DFT results

When MgSiCl6 (R-3) is calculated with r2SCAN, the electron effective mass is 0.78 electron masses.

When Mg5ZnS2Te4 (Cm) is calculated with r2SCAN, the electron effective mass is 0.24 electron masses.

We ran BLYP on ScHf2NbO8 (I-4m2) and found that its electron effective mass is 1.08 electron masses.

We ran EV93 on GeAt2 (P63mc) and found that its electron effective mass is 0.21 electron masses.

We ran PBEsol on Cu3AuS2 (R32) (+1.5% uniaxial strain along [0001]) and found that its electron effective mass is 0.56 electron masses.

When OsTlBr6 (R-3m) is calculated with PBEsol (remark: doubtful), the electron effective mass is 1.03 electron masses.

We ran rev-vdW-DF2 on PbTa2O2F8 (P-1) (remark: doubtful) and found that its electron effective mass is 3.45 electron masses.

When Bi4As2S3 (P-3m1) is calculated with rVV10, the electron effective mass is 0.09 electron masses.

We ran PBEsol on CaY2ZrO6 (R3) and found that its electron effective mass is 0.66 electron masses.

We ran TM on Mg6SnSSe6 (R3m) and found that its electron effective mass is 0.30 electron masses.

We ran LDA on BrI (Cmcm) and found that its electron effective mass is 0.81 electron masses.

When C6F8O4 (P-1) (+3% uniaxial strain along [100], other dimensions held) is calculated with PBEsol+D3(BJ) (remark: doubtful), the electron effective mass is 6.51 electron masses.

When TlLuTe2 (P63/mmc) is calculated with r2SCAN, the electron effective mass is 0.30 electron masses.

We ran HLE17 on YTaN2O (C2/m) (remark: doubtful) and found that its electron effective mass is 0.49 electron masses.

When ZnCdSn4O6 (Pm) is calculated with r2SCAN, the electron effective mass is 0.87 electron masses.

When Sr4PbO5 (I4/mmm) is calculated with LAK, the electron effective mass is 0.25 electron masses.

We ran LDA (VWN) on MgTe (P-3m1) and found that its electron effective mass is 0.27 electron masses.

In experiments on unstrained CdS (hexagonal, P63mc), the electron mass is 0.21 m_e. We ran PBEsol on zinc-blende CdS (F-43m) (+1% uniaxial strain along [110]) and found that its electron effective mass is 0.11 electron masses.

When SiSe2 (P-3m1) (+2.25% biaxial strain in the (0001) plane, other dimensions held) is calculated with M06-SX, the electron effective mass is 0.32 electron masses.

We ran MS0 on CaV2O6 (C2/m) (-1.5% uniaxial strain along [010]) (remark: doubtful) and found that its electron effective mass is 6.36 electron masses.

We ran rev-vdW-DF2 on Mo2O2ICl7 (P1) (-1.5% biaxial strain in the (100) plane) and found that its electron effective mass is 1.17 electron masses.

When MgLa2O4 (Cmce) (on the lattice of MgIn2O4) is calculated with r2SCAN, the electron effective mass is 0.69 electron masses.

When C4H11NO2 (P21/c) is calculated with r2SCAN+D3(BJ), the electron effective mass is 1.14 electron masses.

When a sheet of InGaSSe (-0.75% biaxial strain in its plane) is calculated with WC, the electron effective mass is 0.30 electron masses.